Simulation summary

When N on O's site in amorphous InGaZnO4 of low density (4.75 g/cm³) (charge 0, with N bonded to Ga at 1.88 Å, Zn at 1.94 Å, Zn at 1.98 Å, Zn at 2.00 Å) is calculated with r2SCAN (remark: a learned potential made the glass), the Bader charge of that N is -1.31 e.